{"compound": "trigonal As₂Bi₄Se₃", "space_group": "P-3m1, trigonal", "method": "HSE06+D3", "lattice constant a [Å]": 4.156, "length of lattice vector c [Å]": 16.75, "volumetric mass density [g/cc]": 8.103, "mean nearest-neighbor separation [Å]": 2.876}
{"compound": "Nb4Ti3Mo2", "space_group": "P-3m1", "system": "on the lattice of Nb4W3Mo2", "method": "PBEsol", "remark": "doubtful", "phonon-limited basal-plane resistivity at 300 K [uOhm cm]": 59.42, "c-axis resistivity due to electron-phonon scattering at 300 K [uOhm cm]": 51.73, "λe-ph": 1.250, "average distance an electron travels between collisions at 300 K [nm]": 1.439}
{"compound": "monoclinic calcium metaphosphate", "space_group": "C2/m, monoclinic", "experiment": "CaP2O6 (amorphous): formation enthalpy = -587 kcal/mol (298 K)", "method": "RPA@r2SCAN", "remark": "doubtful: it includes the strain energy of another functional's geometry", "formation energy from the elements [eV atom⁻¹]": -2.5}
{"compound": "rhombohedral As₂BaLi₄", "space_group": "R-3m, rhombohedral", "method": "LDA", "remark": "doubtful: it includes the strain energy of another functional's geometry", "formation energy from the elements [eV atom⁻¹]": -0.9}